First-principles data

formula	space group	system	method	remark	result
ordered W0.5Mo0.5VO5	P-4, No. 81	-	DFT (PBE)	doubtful: it includes the strain energy of another functional's geometry	ΔH_f -2.16 eV/atom
AlGa2N3	Imm2	(100) surface, 4.7 Å film	PBE+D3(BJ)	doubtful: it includes the strain energy of another functional's geometry	surface energy γ 2.40 J/m²
BaSr2O3	P-3m1, No. 164	neutral vacant O site (Va_O) (next to 6 Sr), 24 atoms per supercell	hybrid DFT (HSE06)	doubtful: the moment doesn't fit the electron count, so bands are partly filled on this k-mesh	theoretical largest spacing between adjacent energy levels near the Fermi level 2.105 eV; theoretical HOMO-LUMO gap 0.000 eV; total spin magnetic moment of the cell 1.5 μ_B; largest local magnetic moment (spin contribution) 0.034 μ_B
CoNiGe2	Pmc21	(010) surface, 17.8 Å film	DFT (PBE)	-	D(E) averaged from about 0.2 eV below to about 0.2 eV above E_F 0.385 states/eV per atom